At the r²SCAN+rVV10 level, C₁₂H₁₂F₁₂ [#2] shows a stiffness coefficient c45 of 2.2 GPa, a stiffness coefficient c46 of 4.5 GPa and a stiffness coefficient c56 of -0.1 GPa.